First-principles data

crystal, space group, system, theory, remark, result
Pd3In, Pm-3m, "Ru substituting for In, 1 in 8", MS1, "doubtful: the run may have ended in a false, metastable or unconverged electronic or spin state", DOS within ~0.4 eV of EF 0.777 states/eV per atom; total spin magnetic moment of the cell 0.002 μ_B; largest on-site spin moment 0.001 μ_B
rhombohedral lunar caustic, R-3c, "neutral O vacancy, 30-atom cell, from the pure elements", r²SCAN+D3(BJ), doubtful: it includes the strain energy of another functional's geometry, E_form 1.3 eV
cristobalite-type PNO, I212121, "neutral P vacancy, 48-atom cell", HSE, -, theoretical max. energy gap near EF 1.947 eV; theoretical ε(lowest unoccupied) − ε(highest occupied) 1.050 eV; total spin magnetic moment of the cell 1 μ_B; largest on-site spin moment 0.322 μ_B
monoclinic In2 N4 Sc1 Y1, C2/m, "neutral interstitial Cu atom, 32-atom cell, from the pure elements", r²SCAN, -, E_form 4.8 eV
tetragonal ordered Sn0.5Ge0.5O, P4/nmm, "substitutional In impurity at the Sn site, 1 in 8", SCAN+rVV10, -, total spin magnetic moment of the cell 0.925 μ_B; largest on-site spin moment 0.189 μ_B
tetragonal ordered Ba0.5Sr0.5Sn0.5Ge0.5N2, I-4, -, LMBJ, -, harmonic mean of the directional hole effective masses 1.269 m0
cubic Al1 Cu1 Fe1 Ti1(110) surface, F-43m, 16.6 Å film, HSE, -, work function φ 4.3 eV
tetragonal Fe1 Pt2(001) surface, I4/mmm, 5.7 Å film, DFT-LDA, doubtful: it includes the strain energy of another functional's geometry, E_surf 2.2 J m-2
tetragonal As4 Au1 Ca2 Pd3, P-4m2, -, HSE, -, DOS within ~0.4 eV of EF 0.290 states/eV per atom
trigonal ordered Ta0.5Nb1.5IrAl3, P3m1, -, r²SCAN, -, V/N 15 Å³/atom
tetragonal In2 Ir2 Sr1, P4/nmm, "neutral In-on-Ir antisite (4-fold site), 30-atom cell, from the pure elements", r²SCAN+D3(BJ)-ATM, -, E_form 0.1 eV
tetragonal Ga1 Hf1 Ti1 Zn1, I-4m2, "neutral Hf vacancy, 32-atom cell", WC, -, DOS within ~0.4 eV of EF 0.800 states/eV per atom
cubic Mn1 O6 Sr2 Zr1, Fm-3m, -, HSE, not the ground state, theoretical max. energy gap near EF 3.356 eV; theoretical ε(lowest unoccupied) − ε(highest occupied) 3.356 eV; largest on-site spin moment 2.705 μ_B
Al1 H1 Si1 Sr1, -, "(11-20) film, about 8 Å thick, with F for the outermost H", rev-vdW-DF2, -, theoretical lowest direct bandgap 1.060 eV
Gd1 La2 O3, -, "(10-10) film, about 9 Å thick (on the ordered crystal's own axes)", HSEsol, -, net magnetic moment μ 1.2 μB/atom
orthorhombic Ge2 Ir1 Ni3, Pmc21, "substitutional Si impurity at the Ge site (next to 4 Ir and 5 Ni), 1 in 8", r²SCAN, -, DOS within ~0.4 eV of EF 0.370 states/eV per atom